First-principles data

crystal & space group & case & method & remark & result \\
\hline
C2Cl4N3P & Cmcm, no. 63 & +0.75% biaxial strain in the (010) plane & HSE06+D3 & - & calculated smallest direct gap 4.973 eV; energy relative to the unstrained cell -0.022 meV/atom; mean in-plane stress, positive in tension 0.092 GPa \\
CsRbLa2O4 & P-6m2 & - & r²SCAN & - & onset of strong absorption (10 per μm) 4.615 eV; reflectance at 589 nm 11.16 %; refractive index at 589 nm 2.003; extinction coefficient at 589 nm 0.000; refractive index at 193 nm 2.257; extinction coefficient at 193 nm 0.826 \\
Pt2PdMn3 & P3m1, no. 156 & spins alternating (11-20) planes & GGA-PBEsol & - & net magnetic moment 0.0 μB/atom \\
CS2 & Pnma, no. 62 & - & r²SCAN+D3(BJ) & doubtful & lattice constant a 8.402 Å \\